Simulation summary

Within DFT-r2SCAN, La₂CuAuAl₆ [P4mm] is found to have a nearest neighbours (Cu–Al) of 2.43 Å, a nearest neighbours (Au–Al) of 2.52 Å and a nearest neighbours (La–Al) of 3.21 Å.